Formula  Space group  Theory  Calculated band gap [eV]
ordered Ir$_3$Te$_{0.5}$S$_{1.5}$  No. 146  OFR2  0.00
GaAlHgSe$_2$  No. 12  HSE06  1.86
Bi$_2$In$_3$Sr$_2$  No. 12  HSE12+SOC  0.00
CuNaRbAs  No. 40  HSE06  1.40